Calculated properties

Within r2SCAN, a 2D slab of Hf₂TiS₆ (hafnium titanium sulfide) (space group C2/m) (thickness 1 layer) (remark: doubtful: it includes the strain energy of another functional's geometry) is found to have a ΔE_f of -1.70 eV/atom.

intermetallic AgCuIn₄ (space group I422) was studied in r2SCAN, where its ΔE_f equals -0.02 eV/atom.

Pb3ZrTi2O9 (space group Pm) was studied in LDA (remark: doubtful: it includes the strain energy of another functional's geometry), where its ΔE_f equals -2.66 eV/atom.

Within PBEsol, Hf₈C₅ (hafnium carbide) (space group R3̄m) is found to have a ΔE_f of -0.83 eV/atom.